Computed values

Within PBEsol on r2SCAN geometries, one impact of a neutral 5 eV F atom on p(2×2)-reconstructed clean Si(100) with buckled dimers (at normal incidence, aiming point 0.1 Å from the highest Si atom, line of incidence 0.10 Å from surface Si and 1.82 Å from Si at a depth of 1.4 Å, substrate at 0 K) (remark: not checked against measurements; one trajectory, not a mean) is found to have a post-impact energy change, relaxed slab holding the F plus departed species at rest, referenced to the pristine slab plus free projectile of -4.95 eV.